1. reaction Mo(CH2CHCH2)Cp(CO)2* + H* → MoCp(CO)2* + CH3CHCH2* on Mo(111): harmonic transition-state theory on r2SCAN+rVV10//rev-vdW-DF2 (remark: the same calculation in rev-vdW-DF2 missed its lab check on barriers; the path may rise further; only an estimate, as no saddle converged) log10 of the forward rate constant in site⁻¹ s⁻¹ at 200 °C and unit coverages 2.4, log10 of the forward rate constant in site⁻¹ s⁻¹ at 300 °C and unit coverages 4.4, log10 of the forward rate constant in site⁻¹ s⁻¹ at 400 °C and unit coverages 5.8, base-10 logarithm of the per-site reverse rate constant in s⁻¹ at 300 °C and unit coverages -6.9
2. wurtzite ZnO (space group P63mc), Pd on Zn's site, net spin 2 μB at charge 0 and 1 μB at charge -1: DD-r2SCAN + one-dimensional multiphonon theory with HSE06 coupling (remark: such values missed their lab check badly, and real capture can be far faster) direct non-radiative multiphonon capture cross-section for electrons at 300 K, defect initially in charge state 0 2.7e-16 cm²
3. gaseous La(OH)2⁻, anion of: dihydroxolanthanum: ωB97M-V//ωB97X-D3(BJ) ground-state multiplicity 1
4. Mo interstitial in a-Nb2O5, charge q = +4, EF − E_VBM = Eg/2, mean of the per-cell minimum-energy sites: PBEsol on r2SCAN geometries (remark: not checked against measurements; a learned potential made the glass; charge or spin leaves the guest in some cells) formation energy with μ_Mo = E(bulk Mo) -3.09 eV, solution energy referenced to the isolated Mo atom -10.21 eV